Simulation summary

[LDA] Ge3Te4(110) surface (C2/m, monoclinic), 11.4 Å slab (remark: doubtful: it includes the strain energy of another functional's geometry): surface energy = 0.38 J/m2
[PBEsol] NbV4Pt5 (P4/mmm): density of states within about 0.4 eV of the Fermi level = 0.792 states/eV per atom
[MACE-MPA-0 (machine-learned potential)] NbPtCu intermetallic (P-6m2, hexagonal) (remark: without LO-TO splitting): highest zone-center phonon = 229 cm-1
[r2SCAN] MgNi intermetallic (P63/mmc, hexagonal), (10-10)-oriented surface, 4.3 Å slab: mean distance to the nearest neighbour = 2.427 Å, distance between the film's outermost nuclei = 3.034 Å, shortest distance between two atoms = 2.216 Å
[r2SCAN] Zr3N4 (R-3m), neutral Zr vacancy (6-fold site), 28-atom cell (remark: doubtful: the moment doesn't fit the electron count, so bands are partly filled on this k-mesh): net spin moment of the cell = 3.08 μB, largest spin moment on one atom = 0.301 μB
[r2SCAN] HfPd2Sn intermetallic, slab model of the (110) surface, ≈9 Å thick, Hf → Zr substitution at the outermost Hf sites: work function = 4.08 eV
[PBEsol] CeRh2Sn2 (P4/nmm), (100) surface, 8.8 Å film: density of states within about 0.2 eV of the Fermi level = 1.438 states/eV per atom, spin polarisation near the Fermi level = 19.27 %, largest spin moment on one atom = 0.185 μB
[PBEsol] HgZn4SeTe4(11-20) surface (R3m, rhombohedral), 6.4 Å slab: theoretical band gap = 1.50 eV
[WC] MgNi2Al intermetallic (P4/mmm, tetragonal), (110)-oriented surface, 8.1 Å slab (remark: doubtful: it includes the strain energy of another functional's geometry): surface energy = 1.56 J/m2
[PET-OMAD-S (machine-learned potential)] mercury zinc selenide (HgZn3Se4) (P3m1, trigonal), (11-20)-oriented surface, 4.1 Å slab: surface energy = 0.24 J/m2
[r2SCAN] Sc5SbTe4 (I4/m, tetragonal), neutral Te-site vacancy (V_Te), 30-atom host supercell: mean outward shift of the defect site's first shell of neighbours = -0.496 Å, largest shift of a host atom = 1.341 Å
[r2SCAN] YCu4Zn2 (I4/mmm), neutral Cu vacancy, 28-atom cell: density of states within about 0.4 eV of the Fermi level = 0.413 states/eV per atom
[r2SCAN] V5Mo4Rh intermetallic (P4/mmm, tetragonal), (110)-oriented surface, 4.3 Å slab: theoretical band gap = 0.00 eV
[r2SCAN+rVV10] AuAsTe (C2/m, monoclinic): density of states within about 0.2 eV of the Fermi level = 0.243 states/eV per atom
[r2SCAN] Ti2Sn intermetallic (P63/mmc, hexagonal), substitutional W on the Sn site (W_Sn), 1 out of 12 (remark: doubtful): substitution energy = 1.50 eV
[HSE06] titanium tantalum carbide (Ti3Ta2C4) (C2/m, monoclinic): density of states within about 0.4 eV of the Fermi level = 0.258 states/eV per atom